Calculated properties

Q: What does DFT (r2SCAN) give for trigonal RbAl(HPO₃)₂ (space group P3̄m1)?
A: The ε∞ (polaron model input) is 2.35.